DFT results

Calculations on an Ir-for-Ga substitution (Ir_Ga) in ordered Ga0.75Al0.25P (P-43m) (chemically ordered alloy) with DD-RSH-CAM yield a distance between Ir and its nearest neighbor P in the +2 charge state of 2.25 Å, a displacement of Ir from the lattice site in charge state +2 of 0.01 Å, a distance between Ir and its nearest neighbor P in the +1 charge state of 2.27 Å, a displacement of Ir from the lattice site in charge state +1 of 0.10 Å, a distance between Ir and its nearest neighbor P in the 0 charge state of 2.27 Å and a displacement of Ir from the lattice site in charge state 0 of 0.24 Å.
Calculations on Ir on Ga's site in GaAl3P4 (P-43m) (an ordered alloy) with DD-RSH-CAM yield a distance between Ir and its nearest neighbor P in the +2 charge state of 2.26 Å, a displacement of Ir from the lattice site in charge state +2 of 0.01 Å, a distance between Ir and its nearest neighbor P in the +1 charge state of 2.28 Å, a displacement of Ir from the lattice site in charge state +1 of 0.07 Å, a distance between Ir and its nearest neighbor P in the 0 charge state of 2.30 Å and a displacement of Ir from the lattice site in charge state 0 of 0.00 Å.